Calculated properties

Formula  Case  Method  Remark  Isotropic hf interaction constant a of ⁶⁹Ga [MHz]  Axial hyperfine coupling constant b of ⁶⁹Ga (with A∥ = a + 2b) [MHz]
GaN  iron–nitrogen complex ($\mathrm{Fe_{Ga}}$–$\mathrm{N_{i}}$), charge -1, spin 3/2, about Cs symmetry, nucleus: Ga with 4 N at 1.89 to 1.96 Å, 3.19 Å from the atom with the most spin, mean of 2 alike  r2SCAN on HSE06 geometries  the isotropic part lacks core polarization; in a test radical the isotropic part was over 25% off the all-electron value  11.3  -0.55